Calculations on CoAgSi2 (Pmc21) ((100) biaxial strain, ε = -3%) with DFT-LDA yield a density of states N(E) averaged over approximately EF ± 0.2 eV of 0.349 states/eV per atom.

With r²SCAN, we obtain for NaCl-type tin monoarsenide a density of states N(E) averaged over approximately EF ± 0.2 eV of 0.308 states/eV per atom and an average Fermi velocity of 15.08 10⁵ m/s.

With vdW-DF-C09, we obtain for Co2Ag2In3Al3 (Pm) a formation enthalpy of -0.10 eV/atom.

With GGA-PBE, we obtain for NaLiIr2O4 (P2/m) (-1.2% biaxial strain in the (010) plane) a volume per atom of 10.7 Å^3/atom.

With Stillinger-Weber (force field), we obtain for Cd2HgZnS4 (P3m1) (ordered P3m1 structure with 20% unlike-atom pairs) a volume per atom of 23.5 Å^3/atom.

With r²SCAN, we obtain for SnHfSi2O8 (Pm) (ordered Pm structure with 22% unlike-atom pairs) a lattice parameter a of 4.440 Å, a b-axis lattice constant of 2.964 Å, a lattice constant c of 9.095 Å, a density ρ of 6.678 g/cm^3 and a mean nearest-neighbor separation of 1.857 Å.

With GGA-PBEsol, we obtain for a nanosheet of TiPS3 a calculated VBM–CBM gap of 0.00 eV.

With MACE-MPA-0+D3(BJ) (machine-learned potential), we obtain for SnSi2O6 (C2) (+0.5% uniaxial deformation along [100]) a total energy per atom referenced to zero strain of 0.051 meV per atom and a uniaxial tensile stress (negative in compression) of 0.238 GPa.